{"compound": "MoP", "space_group": "No. 187", "system": "unsupported (0001) film with a thickness of 3.02 nm, made, 19 atomic planes, Mo termination on each side, ordered O adsorption on the top surface at 5.5 atoms nm⁻²", "method": "RPBE on rescaled r²SCAN geometries", "remark": "not checked against measurements", "adsorption energy per O atom relative to ½ O₂ (negative = bound, no ZPE) [eV]": -3.82}
{"compound": "AlPt", "space_group": "No. 198", "system": "unsupported (100) film with a thickness of 0.73 nm, made, 6 atomic planes, top and bottom both Al/Pt-terminated, each 0.92 Å from the next Al/Pt layer inward as cut, ordered overlayer of 4.2 O adatoms per nm² on the upper surface", "method": "RPBE on rescaled r²SCAN geometries", "remark": "not checked against measurements", "adsorption energy per O atom relative to ½ O₂ (negative = bound, no ZPE) [eV]": -2.39}